DFT results

[LAK on r2SCAN geometries] amorphous InGaZnO4 of low density (5.24 g/cm³), Ga atom (neighbours O at 1.88, 1.89, 1.90 and 2.04 Å; nearest metal Zn at 3.01 Å; 1.94 Å from the defect) at an O vacancy (charge +1; the missing O was bonded to 1 In, 2 Ga and 1 Zn; nearest metals Ga at 1.8 Å, Ga at 1.9 Å, In at 2.7 Å, Zn at 2.9 Å and Zn at 3.7 Å) (remark: a learned potential made the glass; this form is never the stable one in HSE06): s-like net spin within the atom's PAW radius = 0.009 electrons, p-electron spin moment of the atom within its PAW sphere = 0.018 electrons, d spin density integrated over the atom's PAW sphere = 0.010 electrons
[r2SCAN on HSE06 geometries] alpha-quartz silica, B-B pair (B_Si–B_Si), charge -1, spin 1/2, about C1 symmetry, nucleus: O with 1 B at 1.43 Å and 1 Si at 1.59 Å, 2.39 Å from the atom with the most spin: quadrupolar coupling constant χ of oxygen-17 = -6.04 MHz, spin density integrated over the atom's Voronoi cell = 0.071 electrons